{"compound": "TiWN2", "space_group": "R-3m", "method": "WC", "calculated energy band gap [eV]": 0.00}
{"compound": "ZrHfO4", "space_group": "Cmmm", "method": "PBEsol", "calculated energy band gap [eV]": 3.58}
{"compound": "MgZnO2", "space_group": "P3m1", "system": "at 10 GPa", "method": "r2SCAN", "calculated energy band gap [eV]": 2.51, "expt.": "Mg0.5Zn0.5O (alloy): band gap 4.5 eV (film, metastable solid solution)"}
{"compound": "GeSi3C3Sn", "space_group": "P3m1", "system": "-0.5% uniaxial strain along [1-100]", "method": "GFN1-xTB (tight binding)", "calculated energy band gap [eV]": 0.00}